Simulation summary

compound; space group; system; theory; remark; result
gas-phase reaction [AlMe2F]2 → 2 AlMe2F; -; -; ωB97M-V//PBE0-D3(BJ); -; "dissociation enthalpy (T = 298 K) 183.6 kJ mol⁻¹; Gibbs free energy of reaction at 298 K and 1 bar 120 kJ mol⁻¹; Gibbs free energy of reaction at 500 K and 1 bar 76 kJ mol⁻¹; Gibbs free energy of reaction at 700 K and 1 bar 33 kJ mol⁻¹"
gas-phase dissociative electron attachment e⁻ + AlCl2(Me-amd) → AlCl2 + Me-amd⁻; -; Me-amd: N,N'-dimethylacetamidinato; PBE0-D3(BJ)//ωB97X-D3(BJ); not checked against measurements; thermochemical threshold at 0 K 3.58 eV
CH3CH on Al/Sc-terminated Al3Sc(111); -; -; rev-vdW-DF2; -; "net adsorbate charge (Bader partitioning of the electron density) -1.36 e; work function change upon adsorption at one adsorbate per 1.16 nm² -0.35 eV; largest harmonic frequency of the adsorbed species 2986 cm-1"
O at an interstitial site in amorphous In-Ga oxide (In:Ga = 2:1 at. ratio); -; at a site where it rests at charge 0 as a peroxide ion, with O bonded to Ga at 1.98 Å, In at 2.30 Å, In at 2.32 Å, and O bonded to Ga at 2.13 Å, In at 2.13 Å, Fermi level at the conduction band minimum, against ½O2; DD-PBE0; "a learned potential made the glass; not checked against measurements, and a related check on crystals missed; a single hole may be bound too weakly; one site in one model"; formation energy at charge -1 0.45 eV
PbGa5Ba5; P-6m2; geometry optimized at the r²SCAN level; r2SCAN + Boltzmann transport with a constant mean free path; "this method missed its lab check; may not be converged"; "single-band carrier concentration at 295 K from the absolute value of the mean RH 0.729 ×10²² cm⁻³; Hall mobility μH at 295 K per nanometer of mean free path 2.29 cm² V⁻¹ s⁻¹"
L12 Al3Sc(111) / 4 atomic planes of hcp Ru(0001) / L12 Al3Sc(111) junction; -; stack listed bottom to top, 3:13:3 surface unit cells, maximum strain 1.8%, twist between close-packed rows of successive crystals 16° then 16°, leads aligned; DFT (r2SCAN); "this method missed its lab check; an idealized interface"; work of adhesion per unit area between ruthenium and the upper Al3Sc crystal 3.90 J/m²
amorphous In-Ga-Zn oxide (In:Ga:Zn = 4:2:3); -; "O atom (of a hydroxyl; neighbours Zn at 2.02 Å (which has 5 O), Zn at 2.03 Å (4 O), In at 2.45 Å (6 O); H at 0.973 Å; 0.97 Å from the defect) at interstitial H (charge +1; as a hydroxyl; nearest metals Zn at 2.4 Å, In at 2.5 Å, Zn at 2.5 Å, In at 2.6 Å and In at 2.6 Å)"; r2SCAN ΔSCF; "a learned potential made the glass; without the cell's charged background, about 0.2 eV higher per unit of positive charge"; core-electron binding energy shift ΔCEBE of O 1s from the O mean in the defect-free film 1.53 eV
the gas-phase dissociative ionization e⁻ + As(OMe)2 → As(OMe) + OCH3⁺ (rearranged) + 2 e⁻; -; -; CCSD(T)//ωB97X-D3(BJ); not checked against measurements; thermochemical threshold at 0 K 10.20 eV
amorphous SiCN:H with a hydrogen content of 21 at.% (simulation cell Si46N32C26H28); -; one Ne atom, lowest-energy site in one cell, centered 2.6 Å from the nearest atom of the pristine glass, shortest contact Ne–H 2.61 Å; r2SCAN on r2SCAN+rVV10 geometries; "not checked against measurements; the glass is a bond-switching model"; solution energy (relative to the free gas, negative if bound) -0.05 eV
amorphous InGaZnO4; -; "In atom (bonded to 5 O; 4.00 Å from the defect) at an O vacancy holding two H (charge 0; as two H on metals; the missing O was bonded to 1 In and 2 Ga; nearest metals Ga at 2.0 Å, Ga at 2.0 Å, In at 2.4 Å, Zn at 2.9 Å and Zn at 3.0 Å)"; HSE06 on r2SCAN geometries; "such values missed their lab check, which had only other elements; a learned potential made the glass; the sign means little, as η is near 1"; ¹¹⁵In NQCC (C_Q) -194 MHz
bare W(110) slab; -; "reaction [C5H4N]* + Ru(EtCp)2 → EtCp* + [C5H4N]Ru(EtCp)* (Ru(EtCp)2 = bis(ethylcyclopentadienyl)ruthenium) at a full inhibitor layer of pyridine (bound by pyridine → C5H4N* + ½ H2; 4.7 per nm²), less one molecule per cell,, 1.48 nm² supercell"; rev-vdW-DF2//r2SCAN+rVV10; "not checked against measurements; from a constrained structure, not a true saddle"; "ΔETS (vs. separated reactants) 2.68 eV; transition-state energy relative to the adsorbed state 3.77 eV"
the gas-phase dissociative ionization e⁻ + MoF3Cl3 → MoF2Cl3⁺ + F + 2 e⁻; -; -; ωB97M-V//ωB97X-D3(BJ); not checked against measurements; thermochemical threshold at 0 K 12.33 eV